Relaxed structures from a DFT study of AlH(CH3) adsorbed on Al-terminated γ-TiAl(110) precovered with 3.7 CH3CH(CH3)O per nm²

They can include metastable forms and reference structures, such as a clean host or a free molecule. Learned potentials proposed many of the starting structures, and made any amorphous part.

A slab (Al49C16H39O5Ti36), relaxed in rev-vdW-DF2 with the first 48 atoms held:
145
Lattice="12.1905 0 0 -4.0635 11.2331 0 0 0 27.5" pbc="T T F"
Al 0 1.404 6
Al 4.064 1.404 6
Al 8.127 1.404 6
Al 0 4.212 6
Al 4.064 4.212 6
Al 8.127 4.212 6
Al 0 7.021 6
Al 4.064 7.021 6
Al 8.127 7.021 6
Al 0 9.829 6
Al 4.064 9.829 6
Al 8.127 9.829 6
Ti 2.032 0 7.404
Ti 6.095 0 7.404
Ti 10.159 0 7.404
Ti 2.032 2.808 7.404
Ti 6.095 2.808 7.404
Ti 10.159 2.808 7.404
Ti -2.032 5.617 7.404
Ti 2.032 5.617 7.404
Ti 6.095 5.617 7.404
Ti -2.032 8.425 7.404
Ti 2.032 8.425 7.404
Ti 6.095 8.425 7.404
Al 0 1.404 8.808
Al 4.064 1.404 8.808
Al 8.127 1.404 8.808
Al 0 4.212 8.808
Al 4.064 4.212 8.808
Al 8.127 4.212 8.808
Al 0 7.021 8.808
Al 4.064 7.021 8.808
Al 8.127 7.021 8.808
Al 0 9.829 8.808
Al 4.064 9.829 8.808
Al 8.127 9.829 8.808
Ti 2.032 0 10.212
Ti 6.095 0 10.212
Ti 10.159 0 10.212
Ti 2.032 2.808 10.212
Ti 6.095 2.808 10.212
Ti 10.159 2.808 10.212
Ti -2.032 5.617 10.212
Ti 2.032 5.617 10.212
Ti 6.095 5.617 10.212
Ti -2.032 8.425 10.212
Ti 2.032 8.425 10.212
Ti 6.095 8.425 10.212
Al -0.004 1.429 11.611
Al 4.075 1.415 11.62
Al 8.109 1.382 11.638
Al 0 4.213 11.607
Al 4.071 4.22 11.612
Al 8.123 4.183 11.598
Al 0.008 7.045 11.627
Al 8.14 7.021 11.588
Al 4.056 7.052 11.639
Al 8.141 9.828 11.603
Al -0.001 9.822 11.654
Al 4.043 9.805 11.658
Ti 2.018 0.048 12.935
Ti 6.131 5.616 12.895
Ti 10.146 5.589 12.882
Ti 2.029 5.664 12.912
Ti 6.116 11.228 12.943
Ti 10.159 2.794 13.037
Ti 2.01 2.852 13.033
Ti -2.051 8.415 13.032
Ti 6.24 8.412 13.045
Ti 6.1 2.771 13.061
Ti 1.985 11.174 13.153
Ti 1.889 8.481 13.387
Al 3.993 1.446 14.295
Al 4.265 9.824 14.316
Al 0.028 1.42 14.423
Al 8.17 1.361 14.357
Al -0.041 4.202 14.407
Al 4.039 4.215 14.387
Al 8.118 4.16 14.401
Al -0.179 7.002 14.436
Al 8.154 6.992 14.437
Al 4.143 7.078 14.375
Al 8.206 9.832 14.442
Al -0.387 9.91 14.524
H 1.656 8.101 15.207
O 12.056 0 15.738
O 8.244 5.542 15.719
O 0.084 5.604 15.721
O 4.196 5.647 15.657
Al 1.949 9.851 15.796
O 0.137 9.991 16.345
H 10.091 0.075 16.403
H 6.079 5.798 16.511
H 1.992 5.887 16.483
H 10.126 5.514 16.587
H -1.56 11.065 16.784
C 7.04 11.232 16.849
H 1.364 3.511 16.889
H 5.333 3.499 16.903
C 9.075 5.477 16.921
C 5.042 5.647 16.856
C 0.987 5.655 16.875
H 4.536 1.332 17.007
H 9.043 3.305 16.991
H 6.942 9.071 16.955
H 11.249 2.136 17.119
H 8.975 7.615 17.227
H 4.698 7.756 17.197
H 0.431 7.716 17.278
C -0.653 10.73 17.325
H 4.046 9.786 17.385
C 4.929 4.299 17.544
C 2.992 10.087 17.476
C 8.819 4.165 17.644
C 1.003 4.304 17.565
C 7.155 9.928 17.614
C 11.365 1.216 17.713
C 4.624 6.804 17.744
H 2.994 11.157 17.746
C 4.15 0.723 17.839
H 3.88 4.065 17.779
C 8.768 6.688 17.783
C 0.522 6.758 17.807
H -0.008 4.041 17.914
H 7.771 4.09 17.97
H 8.165 9.81 18.035
H 0.197 1.191 18.125
H 3.587 6.686 18.093
H 7.711 6.695 18.091
H -1.603 8.929 18.069
H -0.457 6.51 18.246
H 2.553 9.525 18.32
H 3.459 1.35 18.425
H 1.667 4.339 18.443
H 6.426 9.911 18.44
H 4.994 0.441 18.485
H 10.647 1.255 18.547
H 9.467 4.093 18.532
H 5.5 4.303 18.486
C -1.062 9.802 18.456
H 1.242 6.892 18.631
H 5.282 6.868 18.625
H 9.392 6.684 18.691
H -0.178 9.451 19.01
H -1.719 10.336 19.16

A slab (Al49C16H39O5Ti36), relaxed in rev-vdW-DF2 with the first 48 atoms held:
145
Lattice="12.1905 0 0 -4.0635 11.2331 0 0 0 27.5" pbc="T T F"
Al 0 1.404 6
Al 4.064 1.404 6
Al 8.127 1.404 6
Al 0 4.212 6
Al 4.064 4.212 6
Al 8.127 4.212 6
Al 0 7.021 6
Al 4.064 7.021 6
Al 8.127 7.021 6
Al 0 9.829 6
Al 4.064 9.829 6
Al 8.127 9.829 6
Ti 2.032 0 7.404
Ti 6.095 0 7.404
Ti 10.159 0 7.404
Ti 2.032 2.808 7.404
Ti 6.095 2.808 7.404
Ti 10.159 2.808 7.404
Ti -2.032 5.617 7.404
Ti 2.032 5.617 7.404
Ti 6.095 5.617 7.404
Ti -2.032 8.425 7.404
Ti 2.032 8.425 7.404
Ti 6.095 8.425 7.404
Al 0 1.404 8.808
Al 4.064 1.404 8.808
Al 8.127 1.404 8.808
Al 0 4.212 8.808
Al 4.064 4.212 8.808
Al 8.127 4.212 8.808
Al 0 7.021 8.808
Al 4.064 7.021 8.808
Al 8.127 7.021 8.808
Al 0 9.829 8.808
Al 4.064 9.829 8.808
Al 8.127 9.829 8.808
Ti 2.032 0 10.212
Ti 6.095 0 10.212
Ti 10.159 0 10.212
Ti 2.032 2.808 10.212
Ti 6.095 2.808 10.212
Ti 10.159 2.808 10.212
Ti -2.032 5.617 10.212
Ti 2.032 5.617 10.212
Ti 6.095 5.617 10.212
Ti -2.032 8.425 10.212
Ti 2.032 8.425 10.212
Ti 6.095 8.425 10.212
Al -0.024 1.41 11.634
Al 8.145 1.407 11.635
Al -0.006 4.208 11.602
Al 4.071 4.185 11.63
Al 8.132 4.202 11.609
Al 0.002 7.041 11.614
Al 4.065 7.023 11.607
Al 8.131 7.029 11.606
Al -0.002 9.85 11.643
Al 4.073 9.82 11.619
Al 8.114 9.829 11.626
Al 4.064 1.412 11.661
Ti -2.026 5.613 12.893
Ti 2.041 5.612 12.896
Ti 6.109 5.607 12.907
Ti 1.957 0.027 12.978
Ti 6.17 0.024 13.01
Ti 10.127 2.797 13.047
Ti -2.01 8.444 13.044
Ti 2.01 8.441 13.047
Ti 6.093 8.42 13.031
Ti 1.981 2.808 13.071
Ti 6.166 2.792 13.11
Ti 6.084 11.229 13.099
Al 4.039 9.797 14.31
Al 8.159 9.821 14.327
Al 4.076 1.437 14.434
Al -0.038 4.217 14.387
Al 4.043 4.192 14.414
Al 8.138 4.233 14.444
Al -0.014 7.041 14.417
Al 4.027 7.038 14.386
Al 8.114 7.056 14.394
Al 0.032 9.84 14.42
Al 0.064 1.453 14.524
Al 8.096 1.39 14.59
O 3.864 0.014 15.713
O 0.102 5.611 15.697
O 4.164 5.638 15.681
O 8.252 5.687 15.721
Al 10.335 0.231 15.913
H -0.483 1.415 16.176
H -2.17 11.012 16.315
O 8.699 1.051 16.383
H 1.992 5.332 16.491
H -2.026 5.803 16.516
H 6.032 5.486 16.566
C -1.186 11.177 16.798
H 5.986 1.362 16.88
H 2.63 2.094 16.877
C 0.972 5.502 16.871
C 4.991 5.659 16.89
C 9.129 5.792 16.893
H 5.244 7.808 16.853
H 1.277 7.647 17.033
H 8.987 7.961 16.954
H 2.815 10.327 17.033
H 0.515 3.385 17.108
H -0.878 9.058 17.094
H 6.95 2.789 17.321
H 4.576 3.572 17.293
H 9.159 3.647 17.252
C 4.876 7.027 17.536
C 6.884 10.425 17.508
H 7.985 10.352 17.481
C 7.953 0.88 17.626
C 2.843 1.254 17.558
C 6.714 1.757 17.605
C 0.927 6.804 17.65
C 8.833 7.095 17.616
H 6.496 9.399 17.583
C 0.525 4.312 17.704
C -0.848 9.991 17.679
C 4.545 4.54 17.813
C 8.918 4.582 17.784
H 3.829 7.252 17.793
C 3.494 10.655 17.839
H 4.366 9.991 17.864
H -0.098 7.016 17.993
H 7.794 7.117 17.979
H 3.799 1.44 18.072
H -0.485 4.473 18.107
H 7.875 4.54 18.133
H 0.159 10.101 18.113
H 3.519 4.71 18.174
H 2.04 1.222 18.311
H 8.634 1.205 18.434
H 6.626 10.955 18.443
H 1.576 6.736 18.537
H 5.476 7.068 18.459
H 9.504 7.208 18.483
H -1.58 9.903 18.496
H 6.247 1.764 18.602
H 1.214 4.162 18.551
H 5.213 4.479 18.686
H 9.566 4.647 18.671
H 2.959 10.553 18.798

A slab (Al49C16H39O5Ti36), relaxed in rev-vdW-DF2 with the first 48 atoms held:
145
Lattice="12.1905 0 0 -4.0635 11.2331 0 0 0 27.5" pbc="T T F"
Al 0 1.404 6
Al 4.064 1.404 6
Al 8.127 1.404 6
Al 0 4.212 6
Al 4.064 4.212 6
Al 8.127 4.212 6
Al 0 7.021 6
Al 4.064 7.021 6
Al 8.127 7.021 6
Al 0 9.829 6
Al 4.064 9.829 6
Al 8.127 9.829 6
Ti 2.032 0 7.404
Ti 6.095 0 7.404
Ti 10.159 0 7.404
Ti 2.032 2.808 7.404
Ti 6.095 2.808 7.404
Ti 10.159 2.808 7.404
Ti -2.032 5.617 7.404
Ti 2.032 5.617 7.404
Ti 6.095 5.617 7.404
Ti -2.032 8.425 7.404
Ti 2.032 8.425 7.404
Ti 6.095 8.425 7.404
Al 0 1.404 8.808
Al 4.064 1.404 8.808
Al 8.127 1.404 8.808
Al 0 4.212 8.808
Al 4.064 4.212 8.808
Al 8.127 4.212 8.808
Al 0 7.021 8.808
Al 4.064 7.021 8.808
Al 8.127 7.021 8.808
Al 0 9.829 8.808
Al 4.064 9.829 8.808
Al 8.127 9.829 8.808
Ti 2.032 0 10.212
Ti 6.095 0 10.212
Ti 10.159 0 10.212
Ti 2.032 2.808 10.212
Ti 6.095 2.808 10.212
Ti 10.159 2.808 10.212
Ti -2.032 5.617 10.212
Ti 2.032 5.617 10.212
Ti 6.095 5.617 10.212
Ti -2.032 8.425 10.212
Ti 2.032 8.425 10.212
Ti 6.095 8.425 10.212
Al 0.005 1.405 11.601
Al 4.072 1.397 11.601
Al 8.129 1.38 11.62
Al -0.004 4.226 11.612
Al 4.074 4.236 11.622
Al 8.125 4.219 11.608
Al -0.022 7.008 11.636
Al 4.069 7.022 11.647
Al 8.137 7.017 11.637
Al -0.014 9.825 11.621
Al 4.065 9.821 11.648
Al 8.143 9.838 11.63
Ti 2.054 2.809 12.896
Ti 6.105 2.809 12.905
Ti 10.16 2.813 12.896
Ti 2.054 0.001 13.019
Ti 1.972 8.411 12.975
Ti 6.166 8.426 13.004
Ti 2.021 11.216 13.046
Ti 2.036 5.619 13.059
Ti 6.13 5.627 13.084
Ti 10.117 5.621 13.068
Ti -2.077 8.418 13.106
Ti 6.107 11.225 13.069
Al 0.013 9.821 14.34
Al -0.016 1.42 14.378
Al 4.048 1.377 14.399
Al 8.095 1.376 14.415
Al -0.023 4.246 14.398
Al 4.06 4.211 14.426
Al 8.098 4.185 14.422
Al 0 7.015 14.353
Al 4.102 7.001 14.428
Al 4.102 9.829 14.432
Al 8.058 9.915 14.469
Al 8.012 7.002 14.588
O 0.139 2.828 15.673
O 4.188 2.761 15.707
O 8.25 2.764 15.73
O 3.845 8.402 15.712
Al -2.32 8.607 15.897
H -3.517 9.923 16.09
H 1.879 8.681 16.308
H 10.209 2.861 16.404
O 8.498 7.381 16.386
H 2.017 3.132 16.481
H 6.031 3.042 16.611
H 5.491 0.628 16.759
H 1.454 0.754 16.841
C 9.205 2.765 16.846
C 1.009 2.882 16.85
H 2.521 6.308 16.766
C 2.849 8.451 16.791
H 9.352 0.601 16.943
C 5.014 2.741 16.917
H 5.799 7.021 16.917
H 6.742 5.522 17.042
H 0.41 4.937 17.238
H 9.049 4.902 17.172
H 3.27 10.529 17.198
H -0.465 9.659 17.432
C 5.05 1.332 17.482
C 1.035 1.518 17.516
H 4.33 4.728 17.452
C 6.542 6.486 17.527
C 2.753 7.109 17.487
C -1.136 8.786 17.493
H 6.74 9.218 17.485
C 9.109 1.453 17.6
H -0.492 7.892 17.573
H 4.034 0.987 17.734
C 8.921 3.962 17.732
C 7.796 7.329 17.664
C 3.224 9.573 17.738
H 0.018 1.204 17.804
C 0.513 3.981 17.778
C 4.452 3.739 17.914
H 8.099 1.311 18.014
H 3.69 6.867 18.01
H 7.895 3.916 18.131
H -0.462 3.719 18.212
H 1.941 7.14 18.23
C 7.426 8.715 18.186
H 4.206 9.384 18.201
H 3.475 3.407 18.295
H 8.301 9.361 18.334
H 5.658 1.309 18.401
H 9.826 1.447 18.437
H 1.655 1.55 18.426
H 8.498 6.851 18.372
H -1.703 8.868 18.435
H 6.112 6.298 18.523
H 2.468 9.667 18.533
H 9.615 3.98 18.585
H 1.228 4.133 18.602
H 5.138 3.844 18.77
H 6.915 8.601 19.155

A slab (Al48C15H35O5Ti36), relaxed in rev-vdW-DF2 with the first 48 atoms held:
139
Lattice="12.1905 0 0 -4.0635 11.2331 0 0 0 27.5" pbc="T T F"
Al 0 1.404 6
Al 4.064 1.404 6
Al 8.127 1.404 6
Al 0 4.212 6
Al 4.064 4.212 6
Al 8.127 4.212 6
Al 0 7.021 6
Al 4.064 7.021 6
Al 8.127 7.021 6
Al 0 9.829 6
Al 4.064 9.829 6
Al 8.127 9.829 6
Ti 2.032 0 7.404
Ti 6.095 0 7.404
Ti 10.159 0 7.404
Ti 2.032 2.808 7.404
Ti 6.095 2.808 7.404
Ti 10.159 2.808 7.404
Ti -2.032 5.617 7.404
Ti 2.032 5.617 7.404
Ti 6.095 5.617 7.404
Ti -2.032 8.425 7.404
Ti 2.032 8.425 7.404
Ti 6.095 8.425 7.404
Al 0 1.404 8.808
Al 4.064 1.404 8.808
Al 8.127 1.404 8.808
Al 0 4.212 8.808
Al 4.064 4.212 8.808
Al 8.127 4.212 8.808
Al 0 7.021 8.808
Al 4.064 7.021 8.808
Al 8.127 7.021 8.808
Al 0 9.829 8.808
Al 4.064 9.829 8.808
Al 8.127 9.829 8.808
Ti 2.032 0 10.212
Ti 6.095 0 10.212
Ti 10.159 0 10.212
Ti 2.032 2.808 10.212
Ti 6.095 2.808 10.212
Ti 10.159 2.808 10.212
Ti -2.032 5.617 10.212
Ti 2.032 5.617 10.212
Ti 6.095 5.617 10.212
Ti -2.032 8.425 10.212
Ti 2.032 8.425 10.212
Ti 6.095 8.425 10.212
Al -0.002 1.388 11.647
Al 4.072 1.424 11.614
Al 8.118 1.399 11.63
Al -0.001 4.19 11.617
Al 4.067 4.212 11.607
Al 8.132 4.206 11.605
Al 0 7.021 11.602
Al 4.062 7.035 11.616
Al 8.135 7.045 11.623
Al 0.008 9.82 11.623
Al 4.046 9.817 11.639
Al 8.134 9.83 11.655
Ti -2.025 5.617 12.902
Ti 2.037 5.625 12.898
Ti 6.111 5.625 12.905
Ti 2.02 2.8 13.047
Ti 6.106 2.807 13.034
Ti 10.155 2.789 13.043
Ti -1.941 11.229 12.994
Ti 6.037 11.215 12.987
Ti -1.983 8.425 13.066
Ti 1.978 8.424 13.06
Ti 6.103 8.428 13.07
Ti 1.987 11.23 13.052
Al 4.056 1.449 14.334
Al 0.031 1.412 14.424
Al 8.123 1.387 14.362
Al -0.027 4.183 14.421
Al 4.043 4.198 14.393
Al 8.107 4.181 14.406
Al -0.032 7.004 14.419
Al 8.133 7.028 14.431
Al 4.031 7.051 14.416
Al 4.02 9.826 14.374
Al 8.223 9.801 14.445
Al -0.089 9.827 14.688
O 0.108 5.592 15.705
O 4.176 5.611 15.676
O 8.257 5.581 15.698
O 7.935 11.227 15.691
H 5.967 11.186 16.347
O -0.008 9.917 16.444
H 2.006 5.744 16.522
H 4.445 0.716 16.637
H 10.137 5.426 16.56
H 6.054 5.677 16.551
C 6.976 11.207 16.804
C 9.093 5.514 16.903
C 0.973 5.634 16.893
C 5.005 5.602 16.886
H 11.028 2.128 16.987
H 5.123 3.433 17.002
H 1.155 3.47 17.027
H 7.032 9.054 16.987
H 8.808 3.366 17.094
H 9.272 7.669 17.116
H 4.789 7.747 17.162
H 0.662 7.782 17.176
C 0.194 11.037 17.27
H 2.146 0.237 17.41
H 2.313 10.655 17.488
C 11.198 1.242 17.618
C 0.836 4.324 17.647
C 4.792 4.286 17.618
C 7.189 9.945 17.615
C 8.709 4.28 17.703
C 0.596 6.837 17.738
C 4.651 6.814 17.733
C 8.92 6.799 17.693
H 3.73 4.146 17.869
H -0.208 4.164 17.96
H 7.863 6.951 17.959
H 8.209 9.911 18.03
C 2.998 0.078 18.088
H 0.015 1.306 18.058
H 7.67 4.348 18.06
H -0.431 6.739 18.122
H 3.606 6.769 18.075
C 1.437 10.834 18.132
H 10.457 1.259 18.432
H 6.466 9.905 18.445
H 9.371 4.178 18.577
H 1.463 4.341 18.552
H 5.371 4.274 18.554
H 9.505 6.754 18.625
H 1.275 6.911 18.604
H 5.304 6.859 18.618
H 3.12 0.97 18.725
H -1.29 10.445 18.733
H 5.698 0.485 18.76
H 1.302 9.959 18.788
